Calculated properties

1. SrCaAu2Pb2 in P-3m1: DFT-r2SCAN electronic density of states near the Fermi level (within about 0.2 eV) 0.284 states/eV per atom
2. Ga5N4Sb in R3m, ε_biax = +1% in the (0001) plane: vdW-DF-cx electronic density of states near the Fermi level (within about 0.2 eV) 0.134 states/eV per atom
3. IrTi4Al5 in P4/mmm: r2SCAN+rVV10 electronic density of states near the Fermi level (within about 0.2 eV) 0.744 states/eV per atom
4. TiRh3 in Pm-3m: DFT-PBEsol (remark: doubtful: the k-mesh, or the interpolation on it, may be too coarse) electronic density of states near the Fermi level (within about 0.2 eV) 0.920 states/eV per atom
5. D019 WIr3 in P63/mmc: DFT-r2SCAN electronic density of states near the Fermi level (within about 0.2 eV) 0.516 states/eV per atom
6. Nb2Fe2In in P4/mbm: AM05 electronic density of states near the Fermi level (within about 0.2 eV) 0.864 states/eV per atom
7. TaMoIr6 in P-6m2: OFR2 electronic density of states near the Fermi level (within about 0.2 eV) 0.492 states/eV per atom
8. ZrV2C in Cmcm: DFT-r2SCAN electronic density of states near the Fermi level (within about 0.2 eV) 0.687 states/eV per atom
9. FeCoNi2 in I4/mmm: PBEsol+SOC electronic density of states near the Fermi level (within about 0.2 eV) 0.691 states/eV per atom, highest spin moment of any atom 2.698 μB, magnitude of the largest atomic orbital magnetic moment 0.076 μB
10. OsF6 in P-31m: EV93 electronic density of states near the Fermi level (within about 0.2 eV) 0.887 states/eV per atom, spin polarization near the Fermi level 100 %, highest spin moment of any atom 1.501 μB
11. Y4SiSe3 in I4/mmm: HLE17 electronic density of states near the Fermi level (within about 0.2 eV) 0.361 states/eV per atom
12. VFe2S4 in Cm: DFT-PBEsol electronic density of states near the Fermi level (within about 0.2 eV) 0.612 states/eV per atom